{"compound": "TaN(100) (cubic, clean, distorted)", "system": "surface Ta atom (bonded to 5 N, and to O of the adsorbate; 0.7 Å below the adsorbate-free surface's top heavy atom; one of 2 alike) beside intact adsorbed hexafluoroacetylacetone (enol), adsorbed at an areal density of 0.65/nm²", "method": "PBEsol ΔSCF on r2SCAN+rVV10 geometries", "remark": "its lab check passed, but had no case like this; the thin slab distorts; the surface is metastable, as it has a lower form; the slab is probably too thin, so it may be 0.4 eV off; its calibration, in a metal, may not carry over", "core-level Ta 4f7/2 binding energy (from the Fermi level, calibrated to one measured line) [eV]": 23.90}